Computed values

## Ag4Zn (C2/m), (100) surface, 9.5 Å film
HSEsol results
electronic density of states near the Fermi level (within about 0.2 eV): 0.249 states/eV per atom